Compound, Space group, Case, Theory, Remark, Result
Pd6NiIn2, C2/m, -, PBEsol, -, density of states within about 0.2 eV of the Fermi level 0.601 states/eV per atom
thallium nickel aluminum fluoride (TlNiAlF6), No. 149, under biaxial strain of +2.4% in the (0001) plane, mTASK, -, net moment 0.22 μB/atom
LaHfSbO6, No. 149, under biaxial strain of -1% in the (11-20) plane, r2SCAN, -, "median energy of the optical transitions 9.504 eV; energy relative to the unstrained cell 2.120 meV/atom; mean in-plane stress, positive in tension -2.035 GPa"
Mn4PdPtNi4, P4/m, -, HSE06, doubtful: it relaxed to a cell whose proportions differ from the given one's by over 8%, volume 13.6 Å³/atom
Al2H2FBr3, No. 156, -, r²SCAN+D3(BJ), -, energy of formation -0.82 eV/atom
V-Ru-Co-Cd compound VRuCoCd, No. 99, -, PET-OMat-S (machine-learned potential), -, bulk modulus 150 GPa
tantalum tungsten vanadium carbide (TaWV2C4), No. 12, lattice parameters set to ZrWV2C4 values, PET-OMat-S (machine-learned potential), -, shear modulus (Hill average) 158.2 GPa; Young's modulus (Hill average) 392.8 GPa; Poisson's ratio (Hill average) 0.242; longitudinal speed of sound in a polycrystal 6.709 km/s; transverse speed of sound in a polycrystal 3.916 km/s; elastic Debye temperature 593.2 K
Zr-Co compound Zr4Co, No. 72, -, PBEsol, -, density of states within about 0.2 eV of the Fermi level 1.408 states/eV per atom